{"formula": "C8H24MnN2Se10Sn4", "sg": "I-4", "xc": "r²SCAN+rVV10", "shortest H–C bond length [angstrom]": 1.09, "shortest N–C bond length [angstrom]": 1.49, "shortest Sn–Se bond length [angstrom]": 2.48, "shortest Mn–Se bond length [angstrom]": 2.53}
{"formula": "MgCoSi3", "sg": "Cmmm", "xc": "DFT-r2SCAN", "shortest Co–Si bond length [angstrom]": 2.21, "shortest Mg–Co bond length [angstrom]": 2.88}
{"formula": "LaVO4", "sg": "P4/nbm", "xc": "DFT-r2SCAN", "shortest V–O bond length [angstrom]": 1.72, "shortest La–O bond length [angstrom]": 2.53}
{"formula": "SrScBS4", "sg": "P2_1/m", "xc": "DFT-r2SCAN", "shortest B–S bond length [angstrom]": 1.92, "shortest Sc–S bond length [angstrom]": 2.54, "shortest Sr–S bond length [angstrom]": 2.91}
{"formula": "Mg6PtZn5", "sg": "P2/m", "xc": "DFT-r2SCAN", "shortest Mg–Zn bond length [angstrom]": 2.73, "shortest Mg–Pt bond length [angstrom]": 2.74}
{"formula": "V2Ir3Zn", "sg": "P4/mmm", "xc": "DFT-r2SCAN", "shortest V–Ir bond length [angstrom]": 2.57, "shortest Ir–Zn bond length [angstrom]": 2.67}
{"formula": "WNi6Au", "sg": "P4/mmm", "xc": "DFT-r2SCAN", "nearest-neighbour Ni–Ni distance [angstrom]": 2.50, "shortest W–Ni bond length [angstrom]": 2.50, "shortest Ni–Au bond length [angstrom]": 2.56}
{"formula": "Tl3Mg2SnF9", "sg": "P-3m1", "xc": "DFT-r2SCAN", "shortest Mg–F bond length [angstrom]": 1.98, "shortest Sn–F bond length [angstrom]": 2.36, "shortest Tl–F bond length [angstrom]": 2.93}
{"formula": "Sc6Pd5Ge", "sg": "P2/m", "xc": "DFT-r2SCAN", "shortest Sc–Pd bond length [angstrom]": 2.82, "shortest Sc–Ge bond length [angstrom]": 2.86}
{"formula": "ZnIn3Sn", "sg": "P21/c", "xc": "DFT-r2SCAN", "nearest-neighbour Zn–Zn distance [angstrom]": 2.54, "shortest Zn–In bond length [angstrom]": 2.77, "shortest Zn–Sn bond length [angstrom]": 2.88, "nearest-neighbour In–In distance [angstrom]": 3.01}
{"formula": "DyZnAl", "sg": "P63/mmc", "xc": "DFT-r2SCAN", "shortest Zn–Al bond length [angstrom]": 2.56, "shortest Dy–Zn bond length [angstrom]": 3.13}
{"formula": "Ti3Pt2Si3", "sg": "Cmcm", "xc": "DFT-r2SCAN", "nearest-neighbour Si–Si distance [angstrom]": 2.28, "shortest Pt–Si bond length [angstrom]": 2.37, "shortest Ti–Si bond length [angstrom]": 2.61}
{"formula": "Sr2NbN3", "sg": "C2/c", "xc": "DFT-r2SCAN", "shortest Nb–N bond length [angstrom]": 1.94, "shortest Sr–N bond length [angstrom]": 2.49}
{"formula": "HfRuPtAl", "sg": "I-4m2", "xc": "DFT-r2SCAN", "shortest Hf–Pt bond length [angstrom]": 2.74, "shortest Hf–Ru bond length [angstrom]": 2.74, "shortest Ru–Al bond length [angstrom]": 2.74}
{"formula": "RhPd4", "sg": "R-3m", "xc": "DFT-r2SCAN", "shortest Rh–Pd bond length [angstrom]": 2.72, "nearest-neighbour Pd–Pd distance [angstrom]": 2.75}
{"formula": "Co2AlSi", "sg": "Fm-3m", "xc": "DFT-r2SCAN", "shortest Co–Al bond length [angstrom]": 2.41, "shortest Co–Si bond length [angstrom]": 2.41}
{"formula": "Cs2Pb2(CO3)3", "sg": "I2_13", "xc": "DFT-r2SCAN", "shortest C–O bond length [angstrom]": 1.28, "shortest Pb–O bond length [angstrom]": 2.52, "shortest Cs–O bond length [angstrom]": 3.05}
{"formula": "Ca3Cu7Ge4", "sg": "Imm2", "xc": "DFT-r2SCAN", "shortest Cu–Ge bond length [angstrom]": 2.46, "nearest-neighbour Cu–Cu distance [angstrom]": 2.48, "shortest Ca–Cu bond length [angstrom]": 2.83}
{"formula": "double perovskite Sr2YIrO6", "sg": "Fm-3m", "xc": "DFT-r2SCAN", "shortest Ir–O bond length [angstrom]": 1.94, "shortest Y–O bond length [angstrom]": 2.17, "shortest Sr–O bond length [angstrom]": 2.91}
{"formula": "CaMgRh4", "sg": "F-43m", "xc": "DFT-r2SCAN", "nearest-neighbour Rh–Rh distance [angstrom]": 2.60, "shortest Ca–Rh bond length [angstrom]": 3.06, "shortest Mg–Rh bond length [angstrom]": 3.06}
{"formula": "Ca3Ag3AsP2", "sg": "P-62m", "xc": "DFT-r2SCAN", "shortest Ag–P bond length [angstrom]": 2.67, "shortest Ag–As bond length [angstrom]": 2.79, "shortest Ca–As bond length [angstrom]": 2.95}
{"formula": "ErCdGa", "sg": "P-62m", "xc": "DFT-r2SCAN", "shortest Cd–Ga bond length [angstrom]": 2.73, "shortest Er–Ga bond length [angstrom]": 3.04}
{"formula": "Sr2MgIr4Ga3", "sg": "P-4m2", "xc": "DFT-r2SCAN", "shortest Ir–Ga bond length [angstrom]": 2.50, "shortest Mg–Ir bond length [angstrom]": 2.58, "shortest Sr–Ga bond length [angstrom]": 3.28}
{"formula": "Cs2KCrCl6", "sg": "Fm-3m", "xc": "r²SCAN+U+rVV10", "shortest Cr–Cl bond length [angstrom]": 2.35, "shortest K–Cl bond length [angstrom]": 2.93, "shortest Cs–Cl bond length [angstrom]": 3.75}
{"formula": "Cs2CaPd3F12", "sg": "R-3m", "xc": "DFT-r2SCAN", "shortest Pd–F bond length [angstrom]": 2.00, "shortest Ca–F bond length [angstrom]": 2.25, "shortest Cs–F bond length [angstrom]": 3.19}
{"formula": "Ba4SiI3", "sg": "P2/c", "xc": "r²SCAN+rVV10", "shortest Ba–Si bond length [angstrom]": 3.16, "shortest Ba–I bond length [angstrom]": 3.48}
{"formula": "ScHfZnIn", "sg": "P4mm", "xc": "DFT-r2SCAN", "shortest Hf–Zn bond length [angstrom]": 2.86, "shortest Sc–Zn bond length [angstrom]": 2.90, "shortest Sc–In bond length [angstrom]": 3.10}
{"formula": "Ta4MoFe", "sg": "P4/mmm", "xc": "DFT-r2SCAN", "shortest Ta–Fe bond length [angstrom]": 2.70, "shortest Ta–Mo bond length [angstrom]": 2.75}
{"formula": "La2PdPt3Ge4", "sg": "P-4m2", "xc": "DFT-r2SCAN", "shortest Pt–Ge bond length [angstrom]": 2.50, "shortest Pd–Ge bond length [angstrom]": 2.55, "shortest La–Ge bond length [angstrom]": 3.29}
{"formula": "PrMnSi2", "sg": "Cmcm", "xc": "DFT-r2SCAN", "nearest-neighbour Si–Si distance [angstrom]": 2.38, "shortest Mn–Si bond length [angstrom]": 2.46, "shortest Pr–Si bond length [angstrom]": 3.15}
{"formula": "K3Mg(CO3)(PO4)", "sg": "Pmmn", "xc": "DFT-r2SCAN", "shortest C–O bond length [angstrom]": 1.28, "shortest P–O bond length [angstrom]": 1.54, "shortest Mg–O bond length [angstrom]": 1.99, "shortest K–O bond length [angstrom]": 2.70}
{"formula": "NbVIr2", "sg": "P4/mmm", "xc": "DFT-r2SCAN", "shortest Nb–Ir bond length [angstrom]": 2.74, "shortest V–Ir bond length [angstrom]": 2.74}